{"formula": "Ge on Hf's site near the interface of monoclinic HfO2(001) on amorphous SiO2", "case": "depth 0.5 Å into m-HfO2 measured from interface 2, 7 O neighbours", "xc": "HSE06 hybrid DFT", "remark": "one site in one model; this method missed its lab check", "isotropic O-17 hyperfine coupling of the atom with the most spin (charge state +1) [MHz]": -46.6}